DFT results

uncovered (110) face of molybdenum, surface Mo atom (bonded to 10 Mo; level with the surface's top heavy atom; one of 16 alike) by PBEsol ΔSCF on r2SCAN+rVV10 geometries => Mo 3d5/2 BE (vs. E_F, one-point calibration to experiment) 227.69 eV, binding energy offset of the molybdenum 3d5/2 photoemission peak from the substrate's own peak -0.21 eV
(101)-oriented α-cristobalite SiO2 with a single-silanol surface concentration of 4.9 × 10¹⁴ cm⁻², Mo atom (in C5MoO5; bonded to 5 C, and to O of the surface) of the adsorbed product of the step Mo(CO)6 → Mo(CO)5* + CO, at a coverage of 0.61/nm² by r2SCAN ΔSCF on r2SCAN+rVV10 geometries (remark: its lab check passed, but had no case like this; its calibration, in a metal, may not carry over; the product may have lower forms; less sure for a transition metal in a compound) => Mo 3d5/2 binding energy (referenced to the vacuum level of the adsorbate-free surface, calibrated to one measured line) 233.86 eV